BaIr₂Sn₂ (Cmme), point defect Rh_Ir (4-fold site), 1 in 12 by PET-OMat-S (machine-learned potential) -> energy of substitution -0.53 eV